Simulation summary

Formula & Symmetry & Case & Method & Result \\
\hline
Pb3ZnSe4 (lead zinc selenide) & R-3m & - & DFT (PBE) & heat of formation -0.49 eV per atom \\
intermetallic MnFePtNi9 & Amm2 & +2.4% biaxial (001) strain at constant perpendicular cell length & DFT (PBEsol) & density of states within about 0.4 eV of the Fermi energy 1.179 states/eV per atom; DOS spin polarization near EF -41.48 %; maximum spin magnetic moment on a single atom 3.355 Bohr magnetons; strain energy per atom 18.07 meV per atom; ⟨σ∥⟩ (tension positive) 10.51 GPa \\
RuCo & Pm & - & DFT (PBEsol) & mean atomic volume 11.9 Å³ per atom \\
BiPS4 (bismuth thiophosphate) & I-4 & with the lattice vectors of InPS4 & DFT (PBEsol) & elastic tensor component C11 57.90 GPa; elastic tensor component C12 40.94 GPa; elastic tensor component C13 39.25 GPa; elastic tensor component C33 32.41 GPa; elastic tensor component C44 -53.83 GPa \\